Relaxed structures from a DFT study of Sn on Ga's site at the Ga core of the 30° Shockley partial in GaAs (F-43m)

They can include metastable forms and reference structures, such as a clean host or a free molecule. Learned potentials proposed many of the starting structures, and made any amorphous part.

The defect in the dipole's cell (As288Ga287Sn, charge -1), relaxed in r2SCAN:
576
Lattice="21.4436 -19.6645 0.9696 20.3312 19.6645 -0.8532 0 0 16.0337" pbc="T T T"
As 12.494 9.4 -0.361
Ga 28.727 10.239 -0.284
As 17.192 6.127 -0.188
Ga 19.509 6.94 -0.152
Ga 26.453 6.952 -0.195
As 19.489 9.395 -0.165
As 26.428 9.398 -0.203
Ga 14.826 10.211 -0.238
Ga 21.806 10.213 -0.155
As 14.854 12.675 -0.211
As 21.908 2.852 -0.072
Ga 24.206 3.674 -0.089
As 24.15 6.126 -0.148
As 21.813 12.667 -0.12
Ga 17.188 13.48 -0.132
Ga 24.127 13.491 -0.143
As 24.16 15.943 -0.069
Ga 15.156 0.39 0.038
Ga 22.03 0.4 0.042
As 17.252 15.935 -0.048
Ga 19.583 16.775 -0.017
As 12.895 -0.439 0.065
Ga 12.953 -2.893 0.264
Ga 26.833 -2.874 0.253
As 29.291 -6.942 0.406
As 31.639 -3.586 0.411
Ga 10.731 -6.252 0.471
Ga 31.62 -6.075 0.499
As 10.718 -3.848 0.474
As 8.4 -6.996 0.604
Ga 6.134 -2.871 0.741
Ga 34.007 -2.807 0.86
As 6.217 -0.409 0.93
Ga 3.962 0.42 0.972
As 41.209 -0.426 1.105
Ga 38.935 0.416 1.161
As 4.23 2.875 1.21
As 34.231 -0.368 1.29
Ga 6.598 3.663 1.289
As 6.643 6.131 1.377
Ga 34.492 3.733 1.495
As 34.531 6.177 1.532
Ga 8.988 6.919 1.55
Ga 11.327 10.247 1.616
As 11.415 2.791 1.674
As 32.184 3.002 1.66
As 13.685 6.119 1.716
Ga 29.887 7.038 1.701
As 29.887 9.464 1.709
Ga 13.727 3.655 1.787
As 27.614 6.141 1.801
Ga 16.01 6.937 1.799
As 16 9.396 1.779
As 22.962 9.392 1.846
Ga 18.325 10.209 1.837
Ga 25.271 10.213 1.811
As 25.268 12.659 1.844
As 9.515 -0.613 1.94
As 18.431 2.854 1.904
As 25.373 2.86 1.921
Ga 20.737 3.671 1.92
Ga 27.67 3.685 1.856
As 20.678 6.124 1.861
Ga 22.987 6.941 1.856
As 18.344 12.665 1.872
Ga 20.665 13.488 1.894
As 30.051 -0.402 1.965
Ga 11.703 0.356 2.047
As 20.716 15.942 1.976
Ga 23.036 16.779 1.961
As 16.291 -0.419 2.078
As 23.188 -0.425 2.067
Ga 18.578 0.404 2.051
Ga 25.469 0.408 2.052
As 18.726 -16.786 2.2
Ga 21.044 -15.958 2.174
As 21.036 -3.69 2.19
Ga 16.401 -2.87 2.202
Ga 23.342 -2.876 2.198
As 21.109 -13.503 2.251
Ga 16.501 -12.669 2.308
Ga 23.433 -12.687 2.265
As 16.504 -10.221 2.331
As 23.451 -10.23 2.291
Ga 18.813 -9.407 2.289
Ga 25.777 -9.42 2.338
As 18.788 -6.956 2.271
As 25.766 -6.961 2.31
Ga 14.158 -6.148 2.337
Ga 21.097 -6.142 2.258
As 14.111 -3.7 2.275
As 28.046 -3.682 2.292
Ga 30.362 -2.819 2.333
Ga 28.09 -6.141 2.382
Ga 32.201 0.652 2.363
As 30.45 -10.264 2.482
Ga 11.881 -9.432 2.46
As 11.87 -7.001 2.479
As 32.793 -6.936 2.537
Ga 9.556 -2.963 2.46
Ga 7.242 -6.186 2.628
As 7.255 -3.752 2.696
Ga 35.137 -6.157 2.754
As 35.195 -3.697 2.838
Ga 37.555 -2.896 2.935
Ga 7.538 0.382 2.928
As 2.834 -0.422 2.969
Ga 0.563 0.419 3.024
As 37.821 -0.445 3.154
Ga 35.552 0.359 3.254
As 7.789 2.829 3.299
As 35.625 2.85 3.452
Ga 10.166 3.583 3.603
As 10.163 6.072 3.587
Ga 33.382 6.998 3.552
As 12.495 9.402 3.646
Ga 31.084 3.854 3.683
As 31.052 6.268 3.683
Ga 12.49 6.924 3.693
Ga 28.731 10.249 3.733
As 14.929 2.845 3.832
As 28.843 2.869 3.847
As 17.189 6.125 3.821
Ga 26.456 6.957 3.808
As 19.489 9.394 3.844
As 26.431 9.405 3.806
Ga 14.828 10.21 3.771
As 14.853 12.673 3.797
As 21.912 2.854 3.938
Ga 17.243 3.668 3.886
Ga 24.21 3.678 3.916
As 24.153 6.13 3.861
Ga 19.506 6.939 3.857
Ga 21.805 10.214 3.854
As 21.817 12.668 3.889
Ga 17.186 13.481 3.88
Ga 24.132 13.494 3.865
As 24.175 15.947 3.94
Ga 28.923 0.392 3.991
As 17.246 15.937 3.969
Ga 19.578 16.773 3.996
As 12.806 -0.442 4.111
As 19.753 -0.418 4.066
As 26.639 -0.419 4.068
Ga 15.093 0.394 4.059
Ga 22.041 0.403 4.059
As 22.19 -16.783 4.169
Ga 17.585 -15.96 4.225
Ga 24.526 -15.959 4.188
As 17.572 -3.69 4.209
As 24.529 -3.693 4.223
Ga 19.869 -2.869 4.183
As 17.646 -13.503 4.294
As 24.591 -13.501 4.27
Ga 19.959 -12.683 4.263
Ga 26.928 -12.696 4.339
As 19.97 -10.227 4.29
Ga 15.351 -9.404 4.345
Ga 22.287 -9.412 4.291
As 15.326 -6.959 4.331
As 22.268 -6.958 4.27
Ga 17.629 -6.139 4.274
Ga 24.587 -6.147 4.298
Ga 12.943 -2.889 4.277
Ga 26.842 -2.866 4.259
As 13.051 -10.235 4.435
As 26.954 -10.229 4.355
As 29.298 -6.937 4.41
As 31.658 -3.584 4.405
Ga 29.288 -9.416 4.461
Ga 10.699 -6.164 4.484
Ga 31.627 -6.072 4.503
As 10.663 -3.722 4.489
As 8.393 -6.981 4.618
Ga 6.163 -2.895 4.744
Ga 34.042 -2.852 4.843
As 6.316 -0.433 4.898
Ga 32.258 0.659 4.859
Ga 4.035 0.413 4.967
As 41.189 -0.428 5.131
Ga 38.917 0.416 5.19
As 4.243 2.873 5.214
As 34.381 -0.432 5.256
Ga 6.604 3.669 5.29
As 6.646 6.135 5.38
Ga 34.521 3.763 5.466
As 34.543 6.198 5.533
As 32.236 2.986 5.633
Ga 8.991 6.918 5.558
Ga 11.328 10.245 5.623
As 11.394 2.794 5.682
As 13.68 6.113 5.726
Ga 29.9 7.019 5.708
As 29.892 9.45 5.72
Ga 13.719 3.645 5.8
Ga 27.667 3.693 5.828
As 27.617 6.146 5.806
Ga 16.006 6.933 5.809
As 15.998 9.393 5.788
Ga 18.324 10.207 5.846
Ga 25.268 10.212 5.819
As 18.431 2.856 5.911
As 25.376 2.86 5.926
Ga 20.735 3.673 5.926
As 20.676 6.125 5.869
Ga 22.985 6.943 5.862
As 22.96 9.393 5.854
As 18.345 12.664 5.881
As 25.265 12.657 5.856
Ga 20.666 13.487 5.902
As 30.252 -0.347 5.972
Ga 18.58 0.405 6.045
As 20.72 15.942 5.983
Ga 23.041 16.782 5.966
As 16.299 -0.422 6.061
As 23.21 -0.419 6.081
Ga 11.589 0.359 6.089
Ga 25.501 0.408 6.059
As 18.731 -16.785 6.21
Ga 21.049 -15.955 6.186
As 21.043 -3.685 6.201
Ga 16.402 -2.873 6.202
Ga 23.351 -2.871 6.207
As 21.111 -13.499 6.26
Ga 16.514 -12.658 6.311
Ga 23.434 -12.68 6.275
As 16.51 -10.213 6.34
As 23.456 -10.223 6.299
Ga 18.819 -9.401 6.298
Ga 25.783 -9.412 6.347
As 18.792 -6.951 6.281
As 25.778 -6.95 6.317
Ga 14.161 -6.152 6.339
Ga 21.102 -6.138 6.267
As 14.113 -3.705 6.276
As 28.074 -3.662 6.292
Ga 30.395 -2.787 6.32
Ga 11.882 -9.436 6.446
Ga 28.105 -6.127 6.386
As 30.451 -10.264 6.491
As 11.871 -7.006 6.45
As 32.792 -6.939 6.545
Ga 7.237 -6.187 6.647
Ga 9.54 -2.969 6.559
As 7.241 -3.756 6.728
Ga 35.136 -6.168 6.766
As 35.191 -3.708 6.853
Ga 37.544 -2.89 6.951
As 9.575 -0.604 7.025
As 2.856 -0.418 6.954
Ga 0.58 0.418 7.019
Ga 7.4 0.396 6.962
As 37.759 -0.43 7.181
Ga 35.496 0.45 7.245
As 7.766 2.832 7.308
As 35.625 2.902 7.452
Ga 10.156 3.573 7.619
Ga 31.074 3.768 7.642
As 10.158 6.066 7.598
Ga 33.384 7.003 7.554
As 31.073 6.205 7.682
Ga 12.485 6.922 7.702
As 12.493 9.401 7.655
Ga 28.727 10.24 7.737
As 14.937 2.842 7.84
As 17.19 6.128 7.83
Ga 26.45 6.955 7.812
As 26.428 9.4 7.812
Ga 14.827 10.207 7.781
As 14.854 12.671 7.81
Ga 29.012 0.454 7.936
As 21.906 2.853 7.942
As 28.818 2.895 7.85
Ga 17.244 3.673 7.893
Ga 24.203 3.679 7.916
As 24.148 6.129 7.867
Ga 19.507 6.94 7.866
As 19.489 9.394 7.854
Ga 21.805 10.213 7.863
As 21.814 12.667 7.899
Ga 17.186 13.483 7.887
Ga 24.127 13.491 7.875
As 17.248 15.941 7.975
As 24.162 15.943 7.951
Ga 19.583 16.775 8.003
As 12.892 -0.439 8.083
As 19.736 -0.418 8.071
As 26.718 -0.409 8.061
Ga 15.152 0.39 8.055
Ga 22.028 0.401 8.058
As 22.195 -16.783 8.178
Ga 24.532 -15.96 8.194
Ga 17.605 -15.949 8.235
As 17.564 -3.687 8.218
As 24.547 -3.682 8.23
Ga 19.864 -2.868 8.189
As 17.649 -13.495 8.303
As 24.592 -13.501 8.276
Ga 19.964 -12.678 8.273
Ga 26.93 -12.7 8.347
As 19.976 -10.223 8.298
Ga 22.293 -9.407 8.3
As 15.319 -6.959 8.341
As 22.277 -6.951 8.278
Ga 17.623 -6.138 8.283
Ga 24.597 -6.139 8.305
Ga 12.952 -2.893 8.282
Ga 26.868 -2.861 8.261
As 13.039 -10.224 8.442
As 26.953 -10.232 8.364
Ga 15.346 -9.405 8.352
As 29.294 -6.94 8.42
As 31.637 -3.6 8.413
Ga 29.286 -9.418 8.468
Ga 10.731 -6.253 8.489
Ga 31.624 -6.09 8.514
As 10.718 -3.848 8.491
As 8.399 -6.995 8.624
Ga 6.134 -2.869 8.76
Ga 34 -2.89 8.847
As 6.22 -0.408 8.95
Ga 3.966 0.421 8.995
As 41.201 -0.426 9.13
As 34.279 -0.429 9.202
Ga 38.925 0.417 9.188
As 4.23 2.876 9.229
Ga 6.598 3.664 9.306
As 6.643 6.131 9.394
Ga 34.55 3.777 9.491
As 34.537 6.206 9.543
Ga 8.988 6.919 9.567
Ga 11.327 10.243 9.634
Ga 32.218 0.663 9.663
As 11.415 2.792 9.691
As 32.228 3.041 9.675
As 13.685 6.12 9.733
Ga 29.906 7.006 9.699
As 29.894 9.44 9.718
Ga 13.726 3.655 9.804
As 27.615 6.152 9.81
Ga 16.009 6.938 9.819
As 15.998 9.398 9.8
Ga 25.27 10.211 9.827
As 18.429 2.854 9.919
As 25.364 2.859 9.925
Ga 20.735 3.672 9.934
Ga 27.644 3.706 9.85
As 20.677 6.124 9.877
Ga 22.985 6.942 9.871
As 22.961 9.392 9.863
Ga 18.323 10.209 9.855
As 18.342 12.666 9.89
As 25.269 12.657 9.862
Ga 20.664 13.487 9.912
As 9.517 -0.614 9.964
As 30.127 -0.414 10.037
Ga 25.503 0.407 10.034
As 20.715 15.942 9.995
Ga 23.036 16.778 9.979
As 16.287 -0.42 10.093
As 23.212 -0.421 10.065
Ga 11.704 0.357 10.065
Ga 18.573 0.403 10.065
As 18.732 -16.784 10.223
Ga 21.052 -15.956 10.195
As 21.043 -3.686 10.204
Ga 16.4 -2.871 10.218
Ga 23.351 -2.872 10.209
As 21.112 -13.5 10.269
Ga 16.515 -12.659 10.322
Ga 23.436 -12.684 10.283
As 16.508 -10.214 10.347
As 23.455 -10.225 10.308
Ga 18.818 -9.402 10.305
As 18.792 -6.952 10.286
As 25.774 -6.953 10.327
Ga 21.102 -6.138 10.272
As 14.11 -3.703 10.291
As 28.068 -3.67 10.31
Ga 25.782 -9.414 10.355
Ga 14.158 -6.151 10.353
Ga 28.102 -6.137 10.4
Ga 30.409 -2.865 10.375
As 30.449 -10.265 10.499
Ga 11.883 -9.438 10.473
As 11.87 -7.007 10.495
Ga 9.557 -2.965 10.479
As 32.788 -6.94 10.559
Ga 7.241 -6.185 10.646
As 7.255 -3.752 10.715
Ga 35.131 -6.162 10.773
As 35.179 -3.699 10.861
Ga 7.539 0.383 10.947
Ga 37.534 -2.887 10.95
As 2.83 -0.422 10.988
Ga 0.558 0.418 11.044
As 37.73 -0.424 11.157
Ga 35.462 0.455 11.251
As 7.79 2.83 11.316
As 35.612 2.907 11.482
Ga 10.167 3.583 11.62
As 10.163 6.073 11.604
Ga 33.382 6.989 11.577
Ga 31.029 3.801 11.697
As 31.057 6.228 11.691
Ga 12.49 6.924 11.711
As 12.494 9.403 11.665
Ga 28.735 10.239 11.74
As 14.93 2.845 11.849
As 17.189 6.124 11.838
Ga 26.454 6.957 11.825
As 26.432 9.404 11.821
Ga 14.825 10.217 11.791
As 14.847 12.683 11.821
As 21.91 2.853 11.949
As 28.786 2.898 11.859
Ga 17.244 3.668 11.903
Ga 24.206 3.678 11.928
As 24.153 6.129 11.874
Ga 19.507 6.938 11.874
As 19.489 9.393 11.861
Ga 21.806 10.213 11.871
As 21.818 12.667 11.906
Ga 17.181 13.486 11.893
Ga 24.133 13.492 11.882
Ga 28.908 0.459 11.985
As 17.236 15.944 11.979
As 24.176 15.945 11.956
Ga 19.57 16.775 12.01
As 12.807 -0.443 12.128
As 19.755 -0.419 12.072
As 26.642 -0.419 12.062
Ga 15.094 0.394 12.076
Ga 22.045 0.401 12.057
As 22.19 -16.784 12.19
Ga 17.596 -15.95 12.246
Ga 24.526 -15.959 12.207
As 17.571 -3.692 12.224
As 24.531 -3.69 12.237
Ga 19.869 -2.87 12.196
As 17.644 -13.496 12.315
As 24.589 -13.502 12.288
Ga 19.96 -12.68 12.281
As 19.97 -10.225 12.307
Ga 22.288 -9.411 12.308
As 15.325 -6.963 12.348
As 22.269 -6.956 12.286
Ga 17.627 -6.141 12.29
Ga 24.587 -6.147 12.314
Ga 12.943 -2.891 12.294
Ga 26.847 -2.869 12.274
Ga 26.926 -12.698 12.356
As 26.951 -10.232 12.373
Ga 15.348 -9.409 12.363
As 29.293 -6.944 12.433
As 13.047 -10.243 12.452
Ga 29.286 -9.421 12.478
Ga 10.7 -6.169 12.5
Ga 31.623 -6.087 12.531
As 10.665 -3.726 12.506
As 31.655 -3.599 12.455
As 8.395 -6.988 12.63
Ga 6.164 -2.894 12.761
Ga 34.033 -2.83 12.868
As 6.316 -0.433 12.915
Ga 4.035 0.413 12.982
As 41.156 -0.424 13.136
As 34.253 -0.391 13.191
Ga 38.873 0.415 13.195
As 4.244 2.872 13.231
Ga 6.605 3.669 13.307
As 6.646 6.135 13.397
Ga 34.49 3.768 13.527
As 34.534 6.2 13.565
Ga 8.991 6.918 13.575
Ga 11.328 10.245 13.644
As 11.395 2.794 13.699
As 32.178 3.047 13.669
As 13.68 6.113 13.744
Ga 29.899 7.011 13.721
As 29.892 9.444 13.728
Ga 13.72 3.645 13.817
As 27.613 6.147 13.824
Ga 16.006 6.934 13.826
As 15.998 9.395 13.804
Ga 25.27 10.209 13.837
As 18.434 2.854 13.927
As 25.362 2.858 13.941
Ga 20.739 3.67 13.943
Ga 27.647 3.698 13.889
As 20.679 6.123 13.885
Ga 22.988 6.94 13.88
As 22.961 9.391 13.871
Ga 18.324 10.208 13.861
As 18.343 12.665 13.893
As 25.266 12.655 13.872
Ga 20.665 13.488 13.917
As 29.986 -0.434 13.996
As 20.718 15.943 13.995
Ga 23.039 16.782 13.979
As 16.304 -0.423 14.076
As 23.192 -0.425 14.082
Ga 11.591 0.359 14.106
Ga 18.587 0.403 14.058
Ga 25.476 0.406 14.057
As 18.719 -16.789 14.233
Ga 21.041 -15.96 14.205
As 21.037 -3.689 14.215
Ga 16.403 -2.874 14.218
Ga 23.344 -2.875 14.221
As 21.105 -13.504 14.278
Ga 16.508 -12.66 14.336
Ga 23.428 -12.687 14.292
As 23.448 -10.231 14.317
Ga 18.815 -9.404 14.316
As 18.789 -6.954 14.298
As 25.76 -6.967 14.336
Ga 21.098 -6.141 14.283
As 14.114 -3.706 14.292
As 28.034 -3.696 14.319
As 16.506 -10.215 14.359
Ga 25.774 -9.424 14.365
Ga 14.161 -6.153 14.356
Ga 28.084 -6.153 14.41
Ga 30.349 -2.851 14.369
As 30.451 -10.265 14.509
Ga 11.882 -9.441 14.466
As 11.871 -7.009 14.468
As 32.791 -6.939 14.57
Ga 9.54 -2.971 14.574
Ga 7.239 -6.191 14.66
As 7.242 -3.759 14.743
Sn 32.28 0.618 14.726
Ga 35.128 -6.144 14.789
As 35.175 -3.679 14.887
Ga 37.537 -2.892 14.968
As 9.575 -0.606 15.037
As 2.847 -0.418 14.963
Ga 0.569 0.417 15.023
Ga 7.401 0.396 14.978
As 37.748 -0.437 15.2
Ga 35.462 0.387 15.273
As 7.767 2.833 15.325
As 35.595 2.864 15.485
Ga 10.157 3.573 15.636
As 10.158 6.066 15.615
Ga 33.375 7.004 15.592
Ga 31.057 3.832 15.707
As 31.049 6.253 15.724
Ga 12.486 6.922 15.72
As 14.939 2.841 15.857
As 28.813 2.872 15.874
Ga 17.247 3.671 15.909
Ga 28.863 0.404 15.991
As 19.738 -0.419 16.088
As 26.599 -0.427 16.093
As 22.193 -16.786 16.193
Ga 24.53 -15.962 16.21
As 17.564 -3.688 16.235
As 24.521 -3.698 16.248
Ga 19.863 -2.87 16.207
Ga 17.571 -15.963 16.253
As 17.638 -13.506 16.323
As 24.591 -13.504 16.293
Ga 19.953 -12.687 16.291
As 19.967 -10.231 16.316
Ga 22.284 -9.416 16.318
As 22.264 -6.962 16.296
Ga 24.582 -6.152 16.324
Ga 17.622 -6.138 16.301
Ga 26.929 -12.702 16.364
As 26.952 -10.235 16.381
Ga 15.344 -9.404 16.373
As 15.319 -6.958 16.359
As 13.038 -10.223 16.465
Ga 29.285 -9.419 16.487
